{"compound": "GaCuS2", "space_group": "#156", "method": "GGA-PBEsol", "density [g/cm^3]": 4.918, "average nearest-neighbor distance [Å]": 2.273, "lattice parameter a [Å]": 3.535, "lattice parameter c [Å]": 6.158, "average distance from the Ga site to its 6 nearest neighbors [Å]": 2.482, "expt.": "GaCuS2 (chalcopyrite, I-42d): density = 4.35 g/cm³"}